With r²SCAN+rVV10, we obtain for the reaction Zn-O + H2 → Zn-H + H-O of one molecule with one Zn-O bond in amorphous ZnSnO3 (at one 1.88 Å bond picked for a low product, with the attacked Zn bonded to 4 O, and the leaving O to 3 Zn at angles of 97° and 101° to the bond, in the product) (remark: a learned potential made the glass; other bonds change too; reducing the cations instead may be far more favourable; the molecule falls apart with no barrier) a distance between the attacked Zn and the leaving O of 3.32 Å, a Zn···H separation of the attacked centre and the guest molecule's attacking atom of 1.60 Å, a H–H separation between the attacking and transferring atoms of the molecule of 1.43 Å and an internuclear distance r from the migrating H to the leaving-group O of 0.98 Å.